r2SCAN+D3(BJ)-ATM predicts that LiAg3TiSe4 (P-43m) has a formation energy of -0.7 eV/atom.
HSE06 hybrid DFT predicts that Zr<sub>6</sub>Zn<sub>2</sub>AlIn<sub>3</sub> (I4mm) (fixed Ti<sub>6</sub>Zn<sub>2</sub>AlIn<sub>3</sub> cell) has a density of states within about 0.4 eV of the Fermi level of 0.474 states/eV per atom.
GGA-PBEsol gives Cd2SnS4 (I-42m) a formation energy of -0.5 eV/atom.
LDA (VWN) predicts that CaZrPd2 (P4/mmm) (remark: doubtful) has a mean Fermi velocity of 4.270 10⁵ m/s.
GGA-PBEsol gives Ga<sub>5</sub>P<sub>2</sub>As<sub>2</sub>Sb (R3m) (pressure: 1.5 GPa) (remark: without LO-TO splitting) a highest zone-center phonon frequency of 367 cm-1.
GGA-PBEsol gives Rb<sub>2</sub>Cd<sub>2</sub>F<sub>4</sub>BrCl (I4mm) a formation energy of -2.1 eV/atom.
r2SCAN meta-GGA gives W<sub>2</sub>Rh<sub>3</sub>Zn (P4/mmm) a calculated band gap of 0.0 eV.
PET-MAD-S 1.6 (machine-learned potential) predicts that Lu<sub>3</sub>InS (Pm-3m) has a bulk modulus of 84 GPa.
PET-MAD-S 1.6 (machine-learned potential) predicts that ZnHgIn<sub>2</sub>F<sub>10</sub> (P-1) has an elastic Debye temperature of 242.6 K.
vdW-DF3-opt2 gives SbCu (P63/mmc) a calculated band gap of 0.0 eV.
EAM (force field) gives NiAu (P4/nmm) (pressure: 6 GPa) a volume of 14 Å³/atom.
GGA-PBEsol gives Al<sub>3</sub>In<sub>2</sub>As<sub>5</sub> (Imm2) (remark: doubtful) a mean electronic relative permittivity of 11.26 and a long-wavelength refractive index (mean over directions) of 3.355.
AM05 gives B20 NiSi (-3% (001) biaxial strain, out-of-plane dimension fixed) a density of states within about 0.2 eV of the Fermi level of 0.295 states/eV per atom, an energy relative to the unstrained cell of 29.39 meV/atom and a mean in-plane stress, positive in tension of -14.99 GPa.
HSE06 hybrid DFT predicts that Fr<sub>2</sub>PBr<sub>5</sub> (I4mm) has a lattice constant a of 8.233 Å, a lattice constant c of 10.06 Å, a density of 4.271 g/cm³, a mean distance to the nearest neighbour of 2.818 Å and a mean distance from Br to its nearest neighbour of 2.514 Å.
r2SCAN meta-GGA predicts that Be<sub>5</sub>Zn (F-43m) has a density of 3.403 g/cm³, a mean distance to the nearest neighbour of 2.236 Å, a lattice constant a of 5.996 Å and a mean distance from the Zn site to its 16 nearest neighbours of 2.514 Å.
DFT-LDA predicts that half-Heusler MnCoTe (-3% axial strain in the [111] direction) has a density of states within about 0.2 eV of the Fermi level of 0.452 states/eV per atom, a mean Fermi velocity of 4.235 10⁵ m/s, a spin polarisation near the Fermi level of 99.99 % and a largest spin moment on one atom of 3.292 μB.